{"compound": "monolayer BiTeBr stacked on monolayer MoTe2", "method": "r²SCAN+rVV10 with HSE06 band edges", "remark": "unreliable, as it has next to no gap; this method failed a lab check: barrier for holes", "valence band offset ΔE_v (positive if lower in BiTeBr) [eV]": 1.745}
{"compound": "orthorhombic Y3MgIr2PdZn2", "space_group": "Amm2, orthorhombic", "method": "DFT (r2SCAN)", "abs(C_Q) for Ir [MHz]": 397, "max. NQR freq. (Ir) [MHz]": 204}
{"compound": "rock-salt barium oxide", "space_group": "Fm-3m, cubic", "system": "S_O center, at the allowed chemical potentials that minimize its formation energy", "method": "r²SCAN with HSE06 band edges", "ΔH_f (E_F = E_VBM + E_g/2) [eV]": 1.24}
{"compound": "tetragonal La4AuZn3", "space_group": "P4/mmm, tetragonal", "system": "197Au Mössbauer spectrum", "method": "DFT (r2SCAN)", "Au quadrupole splitting [mm/s]": -0.65, "Au-site V_zz [×10²¹ V/m²]": -6.13, "EFG asymmetry parameter η at the Au site": 0.00}
{"compound": "V5Si3/Cd2SeTe (001) Schottky junction", "method": "r²SCAN with HSE06 band edges", "remark": "this method failed its lab check", "electron injection barrier [eV]": 0.03, "hole injection barrier [eV]": 1.07}
{"compound": "rhombohedral barium titanate", "space_group": "R3m, rhombohedral", "system": "Ba_i center, at the allowed chemical potentials that minimize its formation energy", "method": "r²SCAN with HSE06 band edges", "formation energy at the VBM for charge state +2 [eV]": 2.06, "formation energy at the VBM for charge state +1 [eV]": 5.61}
{"compound": "monoclinic Hf2Ir3Zn2", "space_group": "C2/m, monoclinic", "method": "DFT (r2SCAN)", "Hf-site V_zz [×10²¹ V/m²]": 20.3, "EFG asymmetry parameter η at the Hf site": 0.04, "abs(C_Q) for Hf [MHz]": 1652, "max. NQR freq. (Hf) [MHz]": 354}
{"compound": "monoclinic NiAuZn3", "space_group": "P2_1/m, monoclinic", "method": "DFT (r2SCAN)", "Au-site V_zz [×10²¹ V/m²]": -4.66, "EFG asymmetry parameter η at the Au site": 0.52}
{"compound": "hexagonal La (0001) on cubic Ca3BiN (110)", "method": "r²SCAN+rVV10 with HSE06 band edges", "remark": "this method failed a lab check: a barrier's change between two metals on one substrate", "hole injection barrier [eV]": 0.58}
{"compound": "cubic YbIr2", "space_group": "Fd-3m, cubic", "method": "DFT (r2SCAN)", "imaginary part of the dielectric constant due to interband transitions at 0.5 eV": 73, "imaginary part of the dielectric constant due to interband transitions at 0.75 eV": 55, "imaginary part of the dielectric constant due to interband transitions at 1 eV": 55, "imaginary part of the dielectric constant due to interband transitions at 1.25 eV": 58, "imaginary part of the dielectric constant due to interband transitions at 1.5 eV": 52, "imaginary part of the dielectric constant due to interband transitions at 2 eV": 39}
{"compound": "tetragonal Bi2O2Se (103)/cubic CuBr (110)", "method": "r²SCAN+rVV10 with HSE06 band edges", "conduction band offset ΔE_c (positive if lower in CuBr) [eV]": -1.89}
{"compound": "PtAu2In6", "space_group": "Immm", "system": "197Au Mössbauer spectrum", "method": "DFT (r2SCAN)", "Au quadrupole splitting [mm/s]": -0.05}
{"compound": "triclinic Li3Co2Fe2O8", "space_group": "P-1, triclinic", "method": "hybrid DFT (HSE06)", "calculated bandgap energy [eV]": 2.5}
{"compound": "MnRu3Al2", "space_group": "Cmmm", "method": "r²SCAN+SOC", "magnetic anisotropy constant K [MJ/m³]": 0.34, "magneto-crystalline anisotropy energy E_MCA [meV per magnetic atom]": 0.17, "μ₀H_a [T]": 2.4, "magnetic hardness parameter": 1.82, "theoretical (BH)_max [kJ/m³]": 26}
{"compound": "monoclinic TeSe5", "space_group": "C2, monoclinic", "method": "HSE06+SOC", "intrinsic conductivity normalised by the scattering time τ along the axis of highest σ at 600 K [×10¹⁸ per Ω m s]": 5.5e-05, "second-largest principal value of intrinsic σ/τ at 600 K [×10¹⁸ per Ω m s]": 2.6e-05, "undoped electrical conductivity over relaxation time along the third principal axis at 600 K [×10¹⁸ per Ω m s]": 2.4e-05}
{"compound": "amorphous Co43Fe23Y23P11", "method": "DFT (r2SCAN)", "remark": "a learned potential made the glass; the density missed its lab check", "mean coordination by solid-angle shells": 11.730, "mean bond length by solid-angle shells [Å]": 2.761}
{"compound": "orthorhombic Ni14ZnAl", "space_group": "Amm2, orthorhombic", "method": "r²SCAN+SOC", "orbital magnetic moment of aluminum with spins along c [μ_B]": -0.001, "orbital magnetic moment of aluminum with spins along the b axis [μ_B]": -0.002}
{"compound": "ilmenite-type zinc metatitanate", "system": "H_i center", "method": "DD-RSH-CAM", "classical barrier for nonradiative hole capture in charge state 0 [eV]": 2.54}
{"compound": "tetragonal KPt4B4", "space_group": "I4/m, tetragonal", "method": "DFT (r2SCAN)", "Pt-site V_zz [×10²¹ V/m²]": -14.6, "EFG asymmetry parameter η at the Pt site": 0.04}
{"compound": "hexagonal YIr3Cu2", "space_group": "P6/mmm, hexagonal", "method": "DFT (r2SCAN)", "Ir-site V_zz [×10²¹ V/m²]": -23.9, "EFG asymmetry parameter η at the Ir site": 0.11, "abs(C_Q) for Ir [MHz]": 471, "max. NQR freq. (Ir) [MHz]": 236}
{"compound": "4H-Ge", "space_group": "P63/mmc", "system": "electrons", "method": "HSE06+SOC", "absolute Seebeck coefficient S(T = 600 K) at doping level N = 1e+18 cm⁻³ [μV K⁻¹]": -460, "absolute Seebeck coefficient S(T = 600 K) at doping level N = 1e+19 cm⁻³ [μV K⁻¹]": -286, "absolute Seebeck coefficient S(T = 600 K) at doping level N = 1e+20 cm⁻³ [μV K⁻¹]": -182, "absolute Seebeck coefficient S(T = 600 K) at doping level N = 1e+21 cm⁻³ [μV K⁻¹]": -74}
{"compound": "orthorhombic FePt2Cu3", "space_group": "Fddd, orthorhombic", "method": "r²SCAN+SOC", "orbital magnetic moment of iron with spins along c [μ_B]": 0.084, "orbital magnetic moment of platinum with spins along c [μ_B]": 0.047, "orbital magnetic moment of iron with spins along the b axis [μ_B]": 0.075, "orbital magnetic moment of platinum with spins along the b axis [μ_B]": 0.040}
{"compound": "hexagonal Hf3CrAl3Ge2", "space_group": "P-62m, hexagonal", "method": "r²SCAN+SOC", "orbital magnetic moment of hafnium with spins along c [μ_B]": 0.001, "orbital moment μ_L of Hf for spins parallel to the a axis [μ_B]": -0.009, "orbital moment μ_L of Cr for spins parallel to the a axis [μ_B]": -0.015}
{"compound": "trigonal SrPtSbO6", "space_group": "P312, trigonal", "method": "DFT (r2SCAN)", "bulk modulus divided by modulus of rigidity": 2.82}
{"compound": "tetragonal ThMn2Ge2", "space_group": "I4/mmm, tetragonal", "method": "r²SCAN+SOC", "orbital magnetic moment of manganese with spins along c [μ_B]": 0.004, "orbital moment μ_L of Mn for spins parallel to the a axis [μ_B]": 0.013}
{"compound": "tetragonal YRhIrGe2", "space_group": "I-4m2, tetragonal", "method": "DFT (r2SCAN)", "abs(C_Q) for Ir [MHz]": 67.7, "max. NQR freq. (Ir) [MHz]": 33.9}
{"compound": "hexagonal tungsten bronze-type aluminum fluoride", "system": "Ge_Al center, on the 8d position, fractional coordinates 0.25, 0.25, 0", "method": "r²SCAN with HSE06 band edges", "remark": "further charges may be stable", "0–0 transition energy for hole capture starting from charge state -1 [eV]": 6.51, "relaxation energy for hole capture in charge state -1 [eV]": 2.31, "average phonon energy for hole capture in charge state -1 [meV]": 61, "PL band maximum ħω_max for radiative capture of a VBM hole in charge state -1 [eV]": 4.20, "photoluminescence linewidth at 300 K for recombination of a valence-band hole with the defect in charge state -1 [eV]": 0.97}
{"compound": "monoclinic Fe2Ni5Pt4", "space_group": "C2/m, monoclinic", "method": "r²SCAN+SOC", "m_L(Fe) with the spin axis along [−0.08 0 1] [μ_B]": 0.078, "m_L(Fe) with the spin axis along [1 0 0.95] [μ_B]": 0.065}
{"compound": "Y5RuAu2", "space_group": "Pbam", "method": "DFT (r2SCAN)", "Au-site V_zz [×10²¹ V/m²]": -24.9, "EFG asymmetry parameter η at the Au site": 0.45}
{"compound": "triclinic AgV2O6", "space_group": "P-1, triclinic", "method": "r²SCAN shifted to the HSE06 gap", "α_direct at λ = 589 nm [per μm]": 42}
{"compound": "monoclinic TlCoVS3", "space_group": "P2_1/m, monoclinic", "method": "hybrid DFT (HSE06)", "calculated E_g (direct) [eV]": 1.12, "calculated E_g (with SOC) [eV]": 1.07}
{"compound": "monoclinic AgPd(SO4)2", "space_group": "C2/m, monoclinic", "system": "at a temperature of 300 K", "method": "DFT (r2SCAN)", "phonon frequency at which cumulative κ_lat reaches 50% of the total [cm-1]": 62}